Computed values

Formula, Space group, System, Theory, Remark, Result
monoclinic Ba₂Cd₂As₃, "C2/m, no. 12", -, r2SCAN+rVV10, -, Ba a-axis RMS displacement at 298 K 0.103 Å; root-mean-square displacement of barium atoms along b at 298 K 0.100 Å; 298 K rms displacement ⟨u_c²⟩^(1/2) of barium atoms 0.096 Å; Cd a-axis RMS displacement at 298 K 0.114 Å; root-mean-square displacement of cadmium atoms along b at 298 K 0.107 Å; 298 K rms displacement ⟨u_c²⟩^(1/2) of cadmium atoms 0.113 Å
MgZnSeS, P3m1, -, DFT-r2SCAN, -, optical dielectric constant 4.92; ionic dielectric constant ε_ion 2.93; n 2.22; birefringence Δn 0.051; electronic zero-frequency reflectivity R(0) 0.143; electronic polarisability 12.3 Å³ per formula unit
triclinic CoFeP₂O₇, "P1, no. 1", -, r2SCAN+U, has imaginary modes, softest phonon mode frequency (negative if unstable) -21 cm-1; maximum phonon wavenumber 1220 cm-1; highest longitudinal-optic mode frequency at the Brillouin zone centre 1209 cm-1
rhombohedral ZnSe, "R3m, no. 160", at a temperature of 300 K, DFT-r2SCAN, -, wavenumber below which vibrational modes carry 50% of the heat current 46 cm-1; wavenumber below which vibrational modes carry 90% of the heat current 101 cm-1
tetragonal Ba₂Sb, "I4/mmm, no. 139", -, PBEsol with spin–orbit coupling, -, electron-phonon resistivity at 300 K 140.0 μΩ-cm
orthorhombic KCuPO₄, "Cmce, no. 64", -, DFT-r2SCAN, -, calculated bandgap 1.74 eV
tetragonal PbZrO₄, "I4₁/a, no. 88", CB electrons, r2SCAN with spin–orbit coupling, -, maximum power factor divided by relaxation time at 300 K 2.6 ×10¹⁰ W/(m K² s); maximum power factor divided by relaxation time at 600 K 8.1 ×10¹⁰ W/(m K² s); maximum power factor divided by relaxation time at 900 K 19 ×10¹⁰ W/(m K² s)
orthorhombic BiAuO₃, "Pnma, no. 62", at a temperature of 600 K, r2SCAN+rVV10, -, wavenumber below which vibrational modes carry 50% of the heat current 45 cm-1; wavenumber below which vibrational modes carry 90% of the heat current 154 cm-1
rhombohedral SiO₂, "R3̄, no. 148", -, DFT-r2SCAN, -, Fröhlich α (electrons) 1.96; conduction-band polaron binding energy 204 meV; electron effective mass including polaronic renormalisation 0.89 mₑ; hole Fröhlich coupling constant 7.19; average LO phonon energy 102 meV
gamma0-Li₂ZnSiO₄, -, -, DFT-r2SCAN, -, Li root mean square displacement (1D RMSD) at 298 K 0.105 Å; Zn root mean square displacement (1D RMSD) at 298 K 0.082 Å; Si root mean square displacement (1D RMSD) at 298 K 0.067 Å; O root mean square displacement (1D RMSD) at 298 K 0.084 Å
cubic TiS₂, -, CB electrons, r2SCAN with spin–orbit coupling, "The undoped crystal's own electrons and holes change the coefficient by 10 μV/K or more up to 10¹⁹ per cm³ at 300 K, up to 10²⁰ at 600 K and up to 10²⁰ at 900 K, and the second set's often at heavier doping and lower temperature too. Those values, of which some even have their sign reversed, hang on the gap, and on giving electrons and holes the same relaxation time. r2SCAN usually makes a gap too narrow. HSE06 gives these bands a gap of 0.23 eV", 300 K Seebeck coefficient when doped to 1e+18 carriers per cubic centimeter -19 uV/K; 300 K Seebeck coefficient when doped to 1e+19 carriers per cubic centimeter -55 uV/K; 300 K Seebeck coefficient when doped to 1e+20 carriers per cubic centimeter -80 uV/K; 300 K Seebeck coefficient when doped to 1e+21 carriers per cubic centimeter -34 uV/K
orthorhombic Cu₂SiTe₂Se, "Cmc2₁, no. 36", -, DFT-r2SCAN, -, shortest Si–Se distance 2.38 Å; shortest Cu–Se distance 2.42 Å; shortest Si–Te distance 2.49 Å
monoclinic Pb₂(SeO₄)F₂, "C2/c, no. 15", CB electrons, r2SCAN with spin–orbit coupling, -, 300 K Seebeck coefficient when doped to 1e+18 carriers per cubic centimeter -571 uV/K; 300 K Seebeck coefficient when doped to 1e+19 carriers per cubic centimeter -374 uV/K; 300 K Seebeck coefficient when doped to 1e+20 carriers per cubic centimeter -192 uV/K; 300 K Seebeck coefficient when doped to 1e+21 carriers per cubic centimeter -87 uV/K
Al2SiSe, I-42d, electrons, r2SCAN with spin–orbit coupling, -, maximum power factor divided by relaxation time at 300 K 6.7 ×10¹⁰ W/(m K² s); maximum power factor divided by relaxation time at 600 K 21 ×10¹⁰ W/(m K² s); maximum power factor divided by relaxation time at 900 K 39 ×10¹⁰ W/(m K² s)
LiZn(CO3)(OH), Pmn21, -, DFT-r2SCAN, -, effective e_33 along the optimum direction 0.51 C m⁻²; largest longitudinal piezoelectric modulus d 6.4 pC/N; largest shear component of the piezoelectric strain tensor 10.4 pC/N; absolute value of the hydrostatic piezoelectric charge coefficient 2.6 pC/N; longitudinal g_max 103 mV m/N; maximum thickness-mode electromechanical coupling coefficient k_t² 4.0 %
MnFeS2, P-4m2, at 300 K, r2SCAN+rVV10, -, lattice thermal conductivity along the a axis within a single 100 nm grain 8.9 W/m·K; phonon thermal conductivity in the b direction inside one 100 nm grain 8.9 W/m·K; phonon thermal conductivity in the c direction inside one 100 nm grain 1.5 W/m·K
MgHfN2, I41/amd, -, DFT-r2SCAN, -, 298 K rms displacement ⟨u_c²⟩^(1/2) of magnesium atoms 0.087 Å; rms displacement of Mg perpendicular to c at 298 K 0.063 Å; 298 K rms displacement ⟨u_c²⟩^(1/2) of hafnium atoms 0.053 Å; rms displacement of Hf perpendicular to c at 298 K 0.055 Å; 298 K rms displacement ⟨u_c²⟩^(1/2) of nitrogen atoms 0.062 Å; rms displacement of N perpendicular to c at 298 K 0.060 Å
orthorhombic BaSrAl₄O₈, "Imm2, no. 44", at a temperature of 300 K, DFT-r2SCAN, -, lattice thermal conductivity along the a axis within a single 100 nm grain 3.0 W/m·K; phonon thermal conductivity in the b direction inside one 100 nm grain 3.0 W/m·K; phonon thermal conductivity in the c direction inside one 100 nm grain 2.6 W/m·K
Sr(SCN)2, C2/c, -, DFT-r2SCAN, -, Frohlich mass (hole) 2.1 mₑ; electron Fröhlich mass 2.0 mₑ
tetragonal MgGa₂Te₄, "I4̄, no. 82", at a temperature of 600 K, r2SCAN+rVV10, -, cubic-to-harmonic force ratio in percent at classical thermal displacements 27; Γ_4ph as a percentage of Γ_total for heat-carrying phonons 15; 100 × κ_C/(κ_P + κ_C) 4
orthorhombic VRhAs, "Pnma, no. 62", at a temperature of 600 K, DFT-r2SCAN, -, "κ_L,a 3.6 W/m·K; lattice thermal conductivity along the b axis 4.0 W/m·K; κ_lat (c axis) 3.8 W/m·K"
orthorhombic Mg₁₄FeAlO₁₆, "Pmmm, no. 47", -, r2SCAN+U, has imaginary modes, softest phonon mode frequency (negative if unstable) -44 cm-1; maximum phonon wavenumber 778 cm-1; highest longitudinal-optic mode frequency at the Brillouin zone centre 767 cm-1
orthorhombic MgZnO₂, "Pmc2₁, no. 26", -, DFT-r2SCAN, signs depend on the cell's orientation, piezoelectric modulus e15 0.45 C m⁻²; piezoelectric modulus e24 0.45 C m⁻²; piezoelectric modulus e31 0.63 C m⁻²; piezoelectric modulus e32 0.63 C m⁻²; piezoelectric modulus e33 -1.45 C m⁻²
NiCu3, I4/mmm, -, DFT-r2SCAN, -, "temperature coefficient of resistance (TCR) at 300 K 0.37 % per K; ρ(77 K) 0.30 μΩ-cm; electrical resistivity ρ at 300 K of a 8 nm wire oriented along the most favourable of the three axes 12 μΩ-cm; current-weighted carrier mean free path ℓ (300 K) 36 nm; transport relaxation time τ_tr (Drude model, 300 K) 54 fs; electronic heat conductivity λ_e at 300 K by the Wiedemann–Franz–Lorenz law 310 W/m·K"